1. Pb2TiRuO6 (space group P4/mmm): rVV10 computed VBM–CBM gap 0.00 eV
2. ordered In0.5Ga0.5Te (space group I222), +2.25% [100] uniaxial strain: vdW-DF-cx (remark: doubtful: differences from other cells or methods may come from unequal k-meshes, smearings or other settings) computed VBM–CBM gap 0.00 eV